DFT results

| compound | symmetry | case | theory | mean distance to the nearest neighbour [Å] | distance between the film's outermost nuclei [Å] | shortest distance between two atoms [Å] |
|---|---|---|---|---|---|---|
| SrAu4CuGa2 | R-3m | (10-10) surface, 3.8 Å film | r²SCAN | 2.657 | 4.758 | 2.513 |
| (1 0 0)-oriented rubidium copper trichloride surface | I4/mmm, #139 | d_slab = 10.2 Å | r²SCAN | 2.447 | 9.955 | 2.165 |